First-principles data

At the r²SCAN ΔSCF level, Te-site P in cubic cadmium telluride (charge -1, atom: Te with 4 Cd at 2.83 to 2.90 Å, 4.6 Å from the defect) (remark: such values missed their lab check, which had only other elements) shows a core-level Te 3d binding-energy shift (relative to the perfect crystal) of -0.31 eV, an initial-state part of the Te 3d shift (relative to the perfect crystal) of -0.30 eV and a final-state (screening) part of the Te 3d shift (relative to the perfect crystal) of -0.01 eV.